Simulation summary

half-Heusler ScPtSb (F-43m) / HSE06 / calculated minimum direct energy gap: 1.495 eV
InGaO3 (R32), under biaxial strain of +1.2% in the (0001) plane / HSE06@PBE / calculated minimum direct energy gap: 2.964 eV [experiment: unstrained InGaO3 (β-Ga2O3 type, C2/m): band gap = 3.3 eV (approximate)]
Sn2CS2 (I4/mmm) / PBE / electronic density of states near the Fermi level (within about 0.2 eV): 0.269 states/eV per atom
hcp Co (P63/mmc) / LDA (remark: without LO-TO splitting) / ω_max(Γ): 300 1/cm
ScInN2 (P4/mmm), -1% uniaxial strain along [100] / PET-MAD-S 1.6 (machine-learned potential) / average volume per atom: 11.9 Å³/atom
rubidium hydride (Fm-3m), with the lattice vectors of KH / PBEsol / incompressibility: 23 GPa [experiment: unstrained RbH (6-coordinated): bulk modulus = 10 GPa]
Mg2SnBr6, sheet, -1.5% biaxial strain in its plane / HSE06@PBE / E_vac − E_CBM: 3.19 eV
TiMoS3 (P21/m), -1.5% biaxial strain in the (001) plane / r2SCAN / calculated band gap: 0.00 eV